{"compound": "Zr4CN3", "space_group": "Pm-3m", "system": "at 7.5 GPa", "method": "revPBE", "density of states within about 0.2 eV of the Fermi energy [states/eV per atom]": 0.294}
{"compound": "Pb6SeTe5", "space_group": "C2/m", "method": "HSE06@PBE", "calculated band gap [eV]": 1.08}